rigid-ion Morse (force field) predicts that ilmenite-type magnesium metasilicate ([0001] axis strained uniaxially by -1%) has a lowest zone-center optical phonon frequency (negative if imaginary) of 200.2 1/cm.
PET-OMAD-S (machine-learned potential) gives W2MoO9 [Cmmm] a lowest zone-center optical phonon frequency (negative if imaginary) of -305.9 1/cm.
PBE gives Au6CdZrSe6 [R3] a lowest zone-center optical phonon frequency (negative if imaginary) of 20.69 1/cm.
PBE+D3(BJ) predicts that 2H-WSSe [P63mc] has a lowest zone-center optical phonon frequency (negative if imaginary) of 28.04 1/cm.
r2SCAN+D3(BJ)-ATM predicts that H2CdO2 [P-3m1] ([0001] axis strained uniaxially by -1.5%) has a lowest zone-center optical phonon frequency (negative if imaginary) of 249.0 1/cm, an average electronic part of the relative permittivity of 3.261, a mean long-wavelength refractive index of 1.806 and a signed birefringence (nε − nω) of -0.160. When unstrained H2CdO2 (P-3m1) is measured, the refractive index is 1.802 (at 589 nm, in the basal plane).
MACE-MPA-0+D3(BJ) (machine-learned potential) gives LiScAlNbO6 [Pm] a lowest zone-center optical phonon frequency (negative if imaginary) of 70.09 1/cm.
PBEsol predicts that YRu2Si2 [I4/mmm] (pressure: 8 GPa) has a lowest zone-center optical phonon frequency (negative if imaginary) of 156.9 1/cm.
PET-OMat-S (machine-learned potential) gives Pd3Au3Sn2 [R3m] a lowest zone-center optical phonon frequency (negative if imaginary) of 33.01 1/cm.